Simulation summary

At the DFT (PBEsol) level, Zn4Ga6Al5In in C2/m shows a ρ of 5.750 g cm⁻³, a mean nearest-neighbour (NN) spacing of 2.771 Å, a cell length a of 5.785 Å, a unit cell dimension b of 16.13 Å, a length of lattice vector c of 5.761 Å and a β angle of the conventional unit cell of 93.04 °. According to r2SCAN+SOC, a (101)-oriented surface of intermetallic Zn₂In₃ in P4/mbm, tetragonal (12.6 Å film) (remark: doubtful: it includes the strain energy of another functional's geometry) has a surface formation energy of 0.47 J/m2. According to DFT (r2SCAN), a Mg atom occupying an Al lattice site (Mg_{Al}) (site 1 of 2) in D022 NbAl₃ (1 in 27) has a D(E) averaged from about 0.4 eV below to about 0.4 eV above EF of 0.207 states/eV per atom. According to DFT (PBEsol), a Ga atom occupying a Si lattice site (Ga_{Si}) in In₂Si₂O₇ in C2/m, monoclinic (1 in 8) has a substitutional energy of 5.67 eV.